* beta-silicon nitride, palladium incorporated on the silicon sublattice, spin-polarized, total moment 2 μB at charge state 0 and 3 μB at charge state -1: DD-r2SCAN (remark: the spin is unsure) E(0/1-) - E_VBM 1.72 eV, E_CBM - E(0/1-) 5.23 eV
* wurtzite GaN in P63mc, F on N's site next to interstitial H, in its lowest form at each charge: r²SCAN (remark: the pair may not be bound; not checked against measurements) E(3+/1+) - E_VBM 0.58 eV, linear pressure coefficient of ε(+3/+1) − E_VBM -13 meV/GPa, pressure dependence of the (+3/+1) level depth below EC, d(EC − ET)/dP 49 meV/GPa